Calculated properties

Rh(111) on N-ended TaN(10−12) (tungsten carbide structure) | r2SCAN+rVV10 (remark: this method failed its lab check) | work of interfacial separation per unit area: 2.91 J/m^2 | work of adhesion (capped at twice the metal surface energy): 2.91 J/m^2 | contact angle: 85 °
IrO₂/AlN(0001̄) interface | r2SCAN with HSE06 band edges (remark: this method failed its lab check) | n-SBH: 4.32 eV | p-SBH: 1.28 eV
AlNbO₄(110) (C2/m)/GaSb(110) (F4̄3m) interface | r2SCAN+rVV10 with HSE06 band edges | ΔEv (AlNbO₄ relative to GaSb): -3.94 eV | ΔEc (AlNbO₄ relative to GaSb): 0.56 eV
RhGa/CdS(0001) interface | r2SCAN with HSE06 band edges (remark: this method failed its lab check) | n-SBH: 0.42 eV | p-SBH: 1.75 eV
R3m InGaZnO4(11-20) on Pm-3m CsCl(110) | r2SCAN+rVV10 | interface separation energy: 0.55 J/m^2 | minimum atom–atom distance between film and substrate: 2.42 angstrom | interface dipole: 1.39 eV
(010)-oriented NiGe contact on (001)-oriented germanium, with selenium substituted for germanium at the interface, impurity sheet density 1.55×10¹⁴ cm⁻² | r²SCAN (remark: an idealized interface; this method failed its lab check) | substitutional impurity energy in the bulk of the germanium, referenced to the principal interfacial site: 1.50 eV | energy at the substitutional site in the seventh Ge atomic layer relative to the main interface site: 1.36 eV | solute energy relative to the main interface site (Ge site, third atomic layer on the Ge side): 0.79 eV | energy difference ΔE (substitutional site in the 2nd Ge atomic plane minus main interfacial site): 0.19 eV | energy difference ΔE for Ge-site substitution in the first Ge atomic layer, measured from the main interface site: 0.26 eV | relative energy when substituting for Ge in the first NiGe atomic layer (main interface site = 0): 0.00 eV
NbPtSi on AlP(001) | r²SCAN | specific interface energy γi: 1.10 J/m^2
TiAl(101)/rutile-structured MgF₂(110) | r2SCAN+rVV10 with HSE06 band edges | n-SBH: 2.43 eV
SiGe(110) (F4̄3m)/AlGaAs₂(112) (P4̄m2) [zincblende (110)] interface, fit 2 | r2SCAN+rVV10 (remark: not checked against measurements) | ΔEv (SiGe relative to AlGaAs₂): 0.55 eV | ΔEc (SiGe relative to AlGaAs₂): -0.14 eV
Pt(111)/X2 oxyorthosilicate-structured Y₂SiO₅(001) | r2SCAN+rVV10 with HSE06 band edges | n-SBH: 4.09 eV
amorphous Sr₀.₉Lu₀.₁O₁.₀₅ on 4H-SiC | r2SCAN with hybrid band edges (remark: a learned potential made the glass) | ΔEv (4H-SiC relative to Sr₀.₉Lu₀.₁O₁.₀₅): 1.84 eV
Fd-3m Si(100) on I-4 ZnIn2Se4(100) | r2SCAN+rVV10 | interface separation energy: 1.49 J/m^2 | minimum atom–atom distance between film and substrate: 2.29 angstrom | interface dipole: -0.83 eV
Pt(100)/single-layer SnSe₂ junction | r2SCAN+rVV10 with HSE06 band edges (remark: the sheet didn't stay whole; this method failed a lab check: a barrier's change between two contacts, against spectra) | n-SBH: 0.205 eV | p-SBH: 1.23 eV
Bi₂MgO₆(110) (P4₂/mnm)/GaAs(110) (F4̄3m) interface | r2SCAN+rVV10 | interface separation energy: 1.96 J/m^2 | minimum atom–atom distance between film and substrate: 1.78 angstrom | interface dipole: 2.20 eV
B in place of Si at the interface of Ag(111) on Si(111), 1.95×10¹⁴ per cm² | r²SCAN (remark: a nearly equal site gives another shift; an idealized interface; this method failed its lab check) | electron Schottky barrier height: 0.56 eV | Schottky barrier height for holes: 0.22 eV
amorphous Y₂Zr₂O₇ on 4H-SiC | r2SCAN with hybrid band edges (remark: a learned potential made the glass; this method failed a lab check: barrier for electrons) | ΔEc (Y₂Zr₂O₇ relative to 4H-SiC): 0.149 eV